First-principles data

Task: estimate the r²SCAN+rVV10 result for BeP2Rb4 (R-3m, no. 166).
Answer: net magnetic moment 0.00 μB per atom